Calculated properties

r²SCAN run on Y3Mg3PdCuGa (P-6, hexagonal) finished: states at the Fermi level per eV per atom of its element (Y 4d) = 1.42, states at the Fermi level per eV per atom of its element (Pd 4d) = 0.12, states at the Fermi level per eV per atom of its element (Cu 3d) = 0.092, states at the Fermi level per eV per atom of its element (Ga 4s) = 0.026, states at the Fermi level per eV per atom of its element (Ga 4p) = 0.70
r²SCAN run on LaAgGa (P-6m2) finished: states at the Fermi level per eV per atom of its element (La 5d) = 0.74, states at the Fermi level per eV per atom of its element (La 4f) = 0.067, states at the Fermi level per eV per atom of its element (Ag 4d) = 0.035, states at the Fermi level per eV per atom of its element (Ga 4s) = 0.015, states at the Fermi level per eV per atom of its element (Ga 4p) = 0.26
r²SCAN run on Ag3Sn (Imm2, orthorhombic) finished: states at the Fermi level per eV per atom of its element (Ag 4d) = 0.042, states at the Fermi level per eV per atom of its element (Sn 5s) = 0.12, states at the Fermi level per eV per atom of its element (Sn 5p) = 0.40
r²SCAN run on SrZn2Ga (Amm2, orthorhombic) finished: states at the Fermi level per eV per atom of its element (Sr 4d) = 0.55, states at the Fermi level per eV per atom of its element (Zn 3d) = 0.009, states at the Fermi level per eV per atom of its element (Ga 4s) = 0.038, states at the Fermi level per eV per atom of its element (Ga 4p) = 0.37